Computed values

[r2SCAN+rVV10] Tl2CaBr4 [C2/m, monoclinic] (remark: doubtful: it relaxed to a cell whose proportions differ from the given one's by over 8%): volume per atom = 32.6 Å^3/atom
[DFT-PBEsol] AgYS2 [P2/m, monoclinic]: direction-averaged hole mass m_h (harmonic mean) = 0.413 m_0, isotropic shear modulus μ (Hill approximation) = 23.00 GPa, polycrystalline Young's modulus (Hill) = 61.39 GPa, ν_VRH = 0.335, longitudinal acoustic velocity (polycrystalline average) = 4.368 km s⁻¹
[PET-OMAD-S (machine-learned potential)] TaVC2 [P4mm, tetragonal]: enthalpy of formation = -0.57 eV atom⁻¹
[PET-OMat-S (machine-learned potential)] K2PdCl3Br [Amm2]: enthalpy of formation = -1.49 eV atom⁻¹
[SevenNet-l3i5 (machine-learned potential)] Ni3AuSn2 [P6/mmm]: isotropic shear modulus μ (Hill approximation) = 36.57 GPa, polycrystalline Young's modulus (Hill) = 99.58 GPa, stiffness matrix element C11 = 172.1 GPa, stiffness matrix element C12 = 112.8 GPa, stiffness matrix element C13 = 74.55 GPa, stiffness matrix element C33 = 209.5 GPa
[SCAN] Ga5P4Sb [I-4m2, tetragonal]: calculated E_g^dir = 0.939 eV
[DFT (r2SCAN)] InSc3O [Pm-3m, cubic]: mean density of states in a window of roughly ±0.2 eV centred on E_F = 0.660 states/eV per atom, isotropic shear modulus μ (Hill approximation) = 66.27 GPa, polycrystalline Young's modulus (Hill) = 164.4 GPa, stiffness matrix element C11 = 185.5 GPa, stiffness matrix element C12 = 65.63 GPa, stiffness matrix element C44 = 70.87 GPa
[LDA+U+SOC] Pd2LaCaSb2 [P-3m1, trigonal]: calculated band gap E_g = 0.00 eV
[r2SCAN+rVV10] InMg3Ni2Rh2 [Fmmm, orthorhombic], biaxially strained by +1.5% in the (100) plane: volume per atom = 14.7 Å^3/atom
[DFT (r2SCAN)] Ni2Al3 [Cmmm, orthorhombic] (remark: without LO-TO splitting): maximum zone-center phonon frequency (no LO-TO splitting) = 375 cm^-1
[r2SCAN+SOC] Ag4ScY [Cmmm, orthorhombic]: calculated band gap E_g = 0.00 eV
[DFT (LDA)] Rh3RuMo2Si2 [I4mm, tetragonal]: mean density of states in a window of roughly ±0.2 eV centred on E_F = 0.482 states/eV per atom